DFT results

Crystal & Symmetry & System & Functional & Remark & Result & experiment \\
\hline
ordered Ba$_{0.5}$Ca$_{0.5}$SnO$_3$ & I$\bar{4}$2m, no. 121 & - & PBEsol & doubtful & average nearest-neighbor distance 2.168 Å; cell length c 8.256 Å & - \\
Al2NP & R-3m & - & PBEsol & - & min. optical phonon freq. at Γ (imag. as negative) 220.7 cm^-1 & - \\
tungsten carbide & Immm, no. 71 & carbon-site germanium, biaxial ε$_∥$ = -1.5% on (110), doping level 1/16 & PBE & doubtful: it includes the strain energy of another functional's geometry & substitutional energy 3.77 eV & - \\
FeW$_2$B$_2$ & Immm, no. 71 & - & MACE-MPA-0 (machine-learned potential) & - & mean atomic volume 10.5 A^3/atom & - \\
InBi$_2$SbTe$_6$ & Pm, no. 6 & ultrathin sheet, 1 monolayer & PBE+D3(BJ) & - & energy of cleavage 0.46 J/m^2 & - \\
ordered In$_{0.5}$Ga$_{0.5}$P$_{0.5}$Sb$_{0.5}$(11$\bar{2}$0) surface & R3m, no. 160 & 8.6 Å slab & PBE+D3 & - & ionization potential (IP) 4.82 eV & - \\
cubic gallium arsenide(110) surface & - & 16.3 Å slab & LDA & doubtful: it includes the strain energy of another functional's geometry & E$_{surf}$ 0.79 J/m^2 & surface energy = 0.73 J/m² (single crystal, (110) face, indentation bend fracture) \\
rutile-type iridium oxide & - & iridium-site chromium, substitution level 1/8 & PBEsol & - & DOS within ~0.4 eV of E$_F$ 0.439 states/eV per atom; spin polarization near E$_F$ 8.11 %; maximum local spin moment 1.748 Bohr magnetons & - \\
Pb$_3$SnS$_2$Se$_2$ & - & ultrathin sheet & LDA & - & calculated energy gap 1.28 eV & - \\
MoTiS$_4$ & P$\bar{6}$m2, no. 187 & sulfur-site iodine (next to 3 Mo), substitution level 1/16 & r²SCAN+rVV10 & doubtful & DOS within ~0.4 eV of E$_F$ 0.225 states/eV per atom & - \\
ordered ZnTe$_{0.5}$Se$_{0.25}$S$_{0.25}$ & P$\bar{4}$2m, no. 111 & neutral sulfur-on-selenium antisite, 32 atoms per supercell, pure elements as reference & revPBE & doubtful: it includes the strain energy of another functional's geometry & formation energy -0.21 eV & - \\
Cs4SnTe3S & R3m & - & PET-OMAD-S (machine-learned potential) & - & mean atomic volume 45.5 A^3/atom & - \\
ZnNa$_6$Ge$_2$(010) surface & C2/m, no. 12 & 7.8 Å slab & r2SCAN & - & electron work function 3.08 eV & - \\
ordered Al$_{0.25}$In$_{0.5}$Ga$_{0.25}$N & Cm, no. 8 & - & LDA & - & hole conductivity effective mass (directional harmonic mean) 0.307 m0; enthalpy of mixing ΔH$_{mix}$ from the Cm end members In$_3$GaN$_4$ and Al$_3$GaN$_4$ 38.08 meV/atom & - \\
WZrHf$_2$C$_4$(010) surface & C2/m, no. 12 & 4.8 Å slab & PBEsol & - & average nearest-neighbor distance 2.150 Å; slab thickness d between the centres of the outermost atoms 3.371 Å; minimum nearest-neighbour distance 2.037 Å & - \\
TiVGe4 & F222 & (110) surface, 4.2 Å film & MACE-MPA-0 (machine-learned potential) & - & E$_{surf}$ 1.03 J/m^2 & - \\